Crystal; Space group; System; Method; Result
SnTe; -; sheet, -1.5% uniaxial strain in its plane, at right angles to a shortest lattice vector; PET-OMat-S (machine-learned potential); "strain energy 0.882 meV atom⁻¹; 2D uniaxial stress σ (positive in tension) -0.350 N/m"
elpasolite InKCs2F6; -; +3% shear strain between [110] and [001]; DFT (PBE); "strain energy 0.687 meV atom⁻¹; shearing stress 0.337 GPa"
GaN5O14; I-4, #82; +4.5% biaxial strain in the (001) plane; MACE-MPA-0+D3(BJ) (machine-learned potential); "strain energy 3.592 meV atom⁻¹; mean in-plane stress (negative in compression) 0.929 GPa"
Sn4S5Se3; Cm, #8; -3% biaxial strain in the (100) plane; DFT (PBEsol); "strain energy 10.67 meV atom⁻¹; mean in-plane stress (negative in compression) -2.462 GPa"
Mg3ZnO4; Pm-3m; +1% biaxial strain in the (001) plane; rigid-ion Morse (force field); "strain energy 1.850 meV atom⁻¹; mean in-plane stress (negative in compression) 3.061 GPa"
cubic TaNaO3; -; +4.5% shear strain between [110] and [001]; r2SCAN+SOC; "strain energy 6.636 meV atom⁻¹; shearing stress 3.860 GPa"
MoW3S8; P-6m2, #187; -1.5% biaxial strain in the (0001) plane; GFN1-xTB (tight binding); "strain energy 5.594 meV atom⁻¹; mean in-plane stress (negative in compression) -3.588 GPa"
sphalerite (ZnS); -; +1% biaxial strain in the (111) plane, other dimensions held; DFT-LDA; "strain energy 2.406 meV atom⁻¹; mean in-plane stress (negative in compression) 2.005 GPa"
ilmenite-type ZnTiO3; R-3; +2.4% biaxial strain in the (11-20) plane; MACE-MPA-0 (machine-learned potential); "strain energy 9.327 meV atom⁻¹; mean in-plane stress (negative in compression) 5.157 GPa"
Mo6Ti; Fmmm, #69; -2.4% biaxial strain in the (010) plane; SevenNet-l3i5 (machine-learned potential); "strain energy 13.47 meV atom⁻¹; mean in-plane stress (negative in compression) -6.022 GPa"
YMg4Ca; P-6m2, #187; +1.6% biaxial strain in the (0001) plane, other dimensions held; PET-OMat-S (machine-learned potential); "strain energy 3.700 meV atom⁻¹; mean in-plane stress (negative in compression) 1.331 GPa"
GeSi3O8; Immm, #71; -1.5% uniaxial strain along [010]; rigid-ion Morse (force field); "strain energy 2.243 meV atom⁻¹; uniaxial stress (+ tensile, − compressive) -5.645 GPa"
Ni2FeCrP2; P-62m, #189; -3% biaxial strain in the (0001) plane; PET-OMat-S (machine-learned potential); "strain energy 15.42 meV atom⁻¹; mean in-plane stress (negative in compression) -8.844 GPa"
TaScO4; Cmc21, #36; +1.5% uniaxial strain along [010]; r2SCAN meta-GGA; "strain energy 0.632 meV atom⁻¹; uniaxial stress (+ tensile, − compressive) 1.272 GPa"
KRbSn2O3; R-3m; +1.6% biaxial strain in the (0001) plane; PET-MAD-S 1.6 (machine-learned potential); "strain energy 3.526 meV atom⁻¹; mean in-plane stress (negative in compression) 1.527 GPa"
GaBP2; R3m, #160; -2% biaxial strain in the (0001) plane; PBE+D4; "strain energy 9.980 meV atom⁻¹; mean in-plane stress (negative in compression) -5.323 GPa"